DFT results

Within rVV10, a neutral missing sulfur atom (v(S)) (site 1 of 7) in ordered Hf0.75Zr0.25S1.75Se0.25 (space group No. 6) (24-atom supercell) (remark: doubtful) is found to have a theoretical width of the largest electronic gap close to EF of 0.318 eV.